Calculated properties

When orthorhombic ordered GaSb0.5As0.5 in Imm2 is calculated with r²SCAN (remark: doubtful: a label or description may not fit the structure that was computed), the E_form is -0.22 eV/atom.
When orthorhombic zirconium tin telluride ZrSnTe4 in Cmc21 is calculated with PET-OMat-S+D3(BJ) (machine-learned potential), the E_form is -0.56 eV/atom.
We ran BEEF-vdW on rhombohedral titanium indium nitride Ti5In2N3 in R-3m (remark: doubtful: it includes the strain energy of another functional's geometry) and found that its E_form is -1.13 eV/atom.
We ran WC on CdSc2O4 in P-42m and found that its E_form is -2.59 eV/atom.